{"compound": "Hf3ZrS2Se6", "system": "neutral Hf vacancy (site 3 of 3) in a sheet, 36-site supercell", "method": "r2SCAN", "electron affinity (EA) [eV]": 4.88}
{"compound": "Gd3CuO6", "space_group": "P-1", "system": "(110) surface, 8.8 Å film", "method": "HISS", "remark": "doubtful: the cells may differ in a second way, such as a distortion that only some of them made, so their differences needn't come from the stated change", "electron affinity (EA) [eV]": 4.68}
{"compound": "(001)-oriented RbNaZnS2 surface", "space_group": "C2/c", "system": "slab thickness = 10.6 Å", "method": "r²SCAN+SOC", "electron affinity (EA) [eV]": 1.91}
{"compound": "InAl3As3Sb", "space_group": "Cm", "system": "(010) surface, 8.3 Å film", "method": "HISS", "electron affinity (EA) [eV]": 3.93}
{"compound": "(11-20)-oriented ZnGeN2 surface", "space_group": "R3m", "system": "slab thickness = 6.4 Å", "method": "HSE06", "electron affinity (EA) [eV]": 4.47}
{"compound": "(010)-oriented CdGa4Bi4S surface", "space_group": "R3m", "system": "slab thickness = 6.6 Å", "method": "PBEsol", "electron affinity (EA) [eV]": 4.22}
{"compound": "(11-20)-oriented ZnHfN2 surface", "space_group": "R-3m", "system": "slab thickness = 5.0 Å", "method": "PBEsol", "electron affinity (EA) [eV]": 2.91}
{"compound": "ThCuPO", "space_group": "P4/nmm", "system": "(100) surface, 7.7 Å film", "method": "HSE06", "electron affinity (EA) [eV]": 2.90}
{"compound": "(110)-oriented CaAg2TeSe4 surface", "space_group": "Imma", "system": "slab thickness = 5.7 Å", "method": "PBEsol", "electron affinity (EA) [eV]": 4.34}
{"compound": "(10-11)-oriented ilmenite-type CaSnO3 surface", "system": "slab thickness = 13.6 Å", "method": "PBEsol", "electron affinity (EA) [eV]": 2.98}
{"compound": "Mo2SSe3", "system": "sheet", "method": "r2SCAN", "remark": "doubtful", "electron affinity (EA) [eV]": 4.29}
{"compound": "FrLuSe2", "system": "(11-20) film, about 8 Å thick (on the ordered crystal's own axes), with Cs for the outermost Fr", "method": "BEEF-vdW", "electron affinity (EA) [eV]": 2.44}
{"compound": "CuAlSSe", "space_group": "Cc", "system": "(010) surface, 7.6 Å film", "method": "HLE16", "electron affinity (EA) [eV]": 4.37}
{"compound": "(11-20)-oriented MgLuAlO4 surface", "space_group": "R3m", "system": "slab thickness = 6.7 Å", "method": "PBEsol", "electron affinity (EA) [eV]": 2.25}
{"compound": "(100)-oriented MgC2 surface", "space_group": "P42/mnm", "system": "slab thickness = 15.7 Å", "method": "PBEsol", "electron affinity (EA) [eV]": 4.40}
{"compound": "Y2ScN3", "space_group": "P-3m1", "system": "(11-20) surface, 6.7 Å film", "method": "HSE06", "electron affinity (EA) [eV]": 1.56}
{"compound": "GeO", "system": "2D sheet", "method": "r2SCAN", "electron affinity (EA) [eV]": 2.86}
{"compound": "ZrTiO4", "system": "(110) surface slab, approximately 7 Å in thickness, {100}-oriented with respect to the parent tetragonal axes", "method": "MS-B86bl", "electron affinity (EA) [eV]": 4.43}
{"compound": "Bi2Sb2Se3Te3", "system": "2D sheet", "method": "r2SCAN", "electron affinity (EA) [eV]": 4.89}
{"compound": "SiN2", "space_group": "Pa-3", "system": "(110) surface, 6.3 Å film", "method": "r2SCAN", "electron affinity (EA) [eV]": 4.92}
{"compound": "(100)-oriented Rb4KI5 surface", "space_group": "I4/mmm", "system": "slab thickness = 10.2 Å", "method": "N12", "electron affinity (EA) [eV]": 1.67}
{"compound": "(100)-oriented PtGeS surface", "space_group": "Pca21", "system": "slab thickness = 11.7 Å", "method": "PBEsol", "electron affinity (EA) [eV]": 4.90}
{"compound": "(10-11)-oriented SrAg2Te2 surface", "space_group": "P-3m1", "system": "slab thickness = 14.2 Å", "method": "N12", "electron affinity (EA) [eV]": 2.99}
{"compound": "Li2O", "space_group": "Pnma", "system": "(010) surface, 6.2 Å film", "method": "optB88-vdW", "electron affinity (EA) [eV]": 1.61}
{"compound": "(010)-oriented BaLaCuS3 surface", "space_group": "P21/m", "system": "slab thickness = 6.1 Å", "method": "r2SCAN", "electron affinity (EA) [eV]": 2.69}
{"compound": "(001)-oriented BeAs2 surface", "space_group": "P21/c", "system": "slab thickness = 11.0 Å", "method": "HSE06", "electron affinity (EA) [eV]": 4.75}
{"compound": "Cu2ZnSiSSe3", "space_group": "Cm", "system": "(010) surface, 15.4 Å film", "method": "r2SCAN", "electron affinity (EA) [eV]": 4.07}
{"compound": "(110)-oriented Rb2AgRhCl6 surface", "space_group": "Fm-3m", "system": "slab thickness = 14.0 Å", "method": "HSE06", "electron affinity (EA) [eV]": 5.24}
{"compound": "Sb4S2SeTe3", "space_group": "Cm", "system": "2D sheet, 1 layer thick", "method": "LDA", "remark": "doubtful", "electron affinity (EA) [eV]": 5.25}
{"compound": "VMoO5", "space_group": "Cm", "system": "(010) surface, 7.4 Å film", "method": "r2SCAN", "electron affinity (EA) [eV]": 5.08}
{"compound": "(100)-oriented FrNaH2 surface", "space_group": "P4/nmm", "system": "slab thickness = 9.0 Å", "method": "r2SCAN", "electron affinity (EA) [eV]": 0.68}
{"compound": "BaMgF4", "system": "(010) film, about 7 Å thick", "method": "LDA", "electron affinity (EA) [eV]": 1.99}